Calculated properties

formula	space group	system	functional	remark	result	measured
LiCdPS4	I-4, no. 82	(123) surface plane	r2SCAN meta-GGA	-	specific surface energy 0.3 J m-2	-
Mg2SiO4	Fd-3m	-	r2SCAN, Reuss's bound at 300 K	-	r2SCAN Reuss-averaged bulk modulus at 300 K 183.2 GPa	bulk modulus 182 GPa (ringwoodite, isothermal, high-pressure XRD)
Y2Co3P4	Cmce	-	r2SCAN meta-GGA	the magnetic order is undecided	magnetic moment per atom 0.2 Bohr magnetons per atom	-
TbIrGe	Pnma	-	r2SCAN meta-GGA	-	density ρ 12.52 g/cc; energy above the convex hull of competing phases -31 meV/atom; total density of states (TDOS) at E_F 0.34 per eV per atom	-
TaNiP	P-62m, no. 189	-	r2SCAN meta-GGA	-	density ρ 11.66 g/cc; energy above the convex hull of competing phases 73 meV/atom; cohesive energy per atom 6.07 eV atom⁻¹; total density of states (TDOS) at E_F 0.44 per eV per atom	-
Mn2FeTaO6	R3	-	derived from the RPA on the spins' coupling (on r2SCAN+U's orbitals)	-	ΔE_RPA = E(FM) − E(lowest antiparallel order) 105 meV per magnetic atom	-
Cu2Ga2Te3S	C2, no. 5	(110) surface plane	r2SCAN+rVV10	-	specific surface energy 0.5 J m-2	-
PbTi2O6	C2/m, no. 12	(20-1) surface plane	r2SCAN meta-GGA	-	specific surface energy 0.9 J m-2	-
Sc4V2O9	P-3c1, no. 165	-	r2SCAN+U	-	volume per atom 11 Å^3/atom	-
MgAlH5	C222_1, no. 20	-	r2SCAN meta-GGA	-	weight fraction released as H2 in the first step 5.37 %	-
NpNbO4	C2/c	-	r2SCAN meta-GGA	-	volume per atom 13 Å^3/atom	-
AlSb2Se2Cl4	P-1, no. 2	-	r2SCAN meta-GGA	-	formation energy -1.1 eV atom⁻¹	-
BiIn2Se4I	Pnma, no. 62	-	r2SCAN+rVV10	-	bulk modulus K 23 GPa	-
LiTlCl4	C2/m	-	r2SCAN+rVV10	-	formation energy -1.3 eV atom⁻¹	-
MgMo2O4	Fd-3m, no. 227	-	r2SCAN+U+rVV10	-	formation energy -2.3 eV atom⁻¹	-
Bi3Ru3O11	Pn-3	(110) surface	r2SCAN meta-GGA	-	specific surface energy 1.1 J m-2	-